| crystal | system | method | remark | result |
|---|---|---|---|---|
| adsorbate-free Mo(110) | Cl atom (in ClMo; bonded to Mo) of reacted MoCl5 (split into ClMo (on Mo) and 4 × Cl (on Mo)), at a coverage of 0.89/nm² | r2SCAN on r2SCAN+rVV10 geometries | other products may be lower; a charge-transfer final state, so the main line may lie higher | final-state Bader charge of Cl, including the core-hole charge 0.01 e; Bader electron gain ΔN of the adsorbate in response to core ionization (overestimates the transferred charge) 0.89 |
| TiN(111), with a full layer of O in the places of the next N, and H on one O in three | Cl atom (bonded to Mo, and to Ti of the surface; Cl-Mo 2.61 Å, Cl-surface Ti 2.39 Å) of intact adsorbed MoOCl4, coverage 1.08 per nm² | r2SCAN on r2SCAN+rVV10 geometries | an idealized termination; a bond of the surface opens | ground-state partial charge on Cl from Bader analysis -0.61 e; final-state Bader charge of Cl, including the core-hole charge 0.01 e; Bader electron gain ΔN of the adsorbate in response to core ionization (overestimates the transferred charge) 0.59 |
| Ir(111), with a quarter layer of O in fcc hollows (2×2) | Cl atom (bonded to Ti, and to Ir of the surface; one of 2 alike) of intact adsorbed TiCl4, coverage 0.98 per nm² | r2SCAN on r2SCAN+rVV10 geometries | - | ground-state partial charge on Cl from Bader analysis -0.47 e; final-state Bader charge of Cl, including the core-hole charge 0.02 e; Bader electron gain ΔN of the adsorbate in response to core ionization (overestimates the transferred charge) 0.61 |
| (2×2)-O/Ru(0001) (0.25 ML, hcp hollow) | Cl atom (bonded to Si) of intact adsorbed SiMe2Cl2, at a coverage of 0.99/nm² | r2SCAN on r2SCAN+rVV10 geometries | at best metastable, as a reacted form is lower; the hole is probably overscreened in this small cell; a charge-transfer final state, so the main line may lie higher | final-state Bader charge of Cl, including the core-hole charge -0.07 e; Bader electron gain ΔN of the adsorbate in response to core ionization (overestimates the transferred charge) 0.43 |
| bare, unpassivated (110) NiAl | Cl atom (bonded to Mo) of intact adsorbed MoCl5, at a coverage of 1.08/nm² | r2SCAN on r2SCAN+rVV10 geometries | may be in another magnetic state; a charge-transfer final state, so the main line may lie higher | final-state Bader charge of Cl, including the core-hole charge 0.02 e; local spin moment of Cl in the presence of the core hole -0.04 Bohr magnetons; Bader electron gain ΔN of the adsorbate in response to core ionization (overestimates the transferred charge) 0.80 |
| bare, unpassivated (110) RuAl | Cl atom (bonded to Zr, and to Ru of the surface; one of 4 alike) of intact adsorbed ZrCl4, at a coverage of 1.00/nm² | r2SCAN on r2SCAN+rVV10 geometries | - | ground-state partial charge on Cl from Bader analysis -0.62 e; final-state Bader charge of Cl, including the core-hole charge -0.04 e; Bader electron gain ΔN of the adsorbate in response to core ionization (overestimates the transferred charge) 0.59; difference between the highest and lowest initial-state Cl 2p3/2 shifts of like atoms 0.16 eV |
| bare a-InGaZnO4 | Cl atom (bonded to Si, and to Zn of the surface) of intact adsorbed SiCl4, at a coverage of 0.86/nm² | r2SCAN on r2SCAN+rVV10 geometries | one small patch, and a learned potential made the glass; at best metastable, as a reacted form is lower | ground-state partial charge on Cl from Bader analysis -0.67 e; final-state Bader charge of Cl, including the core-hole charge 0.02 e; Bader electron gain ΔN of the adsorbate in response to core ionization (overestimates the transferred charge) 0.22 |
| Si(100)-(2×1), with one H on each dimer atom | Cl atom (in Cl3Sn; bonded to Sn; one of 3 alike) of reacted SnCl4 (split into Cl3Sn (on Si) and Cl (on Si)), coverage 0.85 per nm² | r2SCAN on r2SCAN+rVV10 geometries | other products may be lower | ground-state partial charge on Cl from Bader analysis -0.56 e; final-state Bader charge of Cl, including the core-hole charge 0.09 e; Bader electron gain ΔN of the adsorbate in response to core ionization (overestimates the transferred charge) 0.32; difference between the highest and lowest initial-state Cl 2p3/2 shifts of like atoms 0.11 eV |